{"formula": "OH-terminated amorphous SiO2 (4.1 OH nm⁻²)", "case": "N atom (in C5H9N2, which has no bond to the surface; bonded to 3 C; one of 2 alike) of reacted 1,3-dimethylimidazol-2-ylidene (turned into C5H9N2 (with H from the slab, with no bond to the surface)), at a coverage of 0.69/nm²", "xc": "HSE06 ΔSCF on r2SCAN+rVV10 geometries", "remark": "not checked against measurements; one small patch, and a learned potential made the glass; the surface is metastable, as it has a lower form; other products may be lower", "core-level N 1s binding-energy shift (relative to N bonded to 3 C in gaseous IMe) [eV]": 1.89}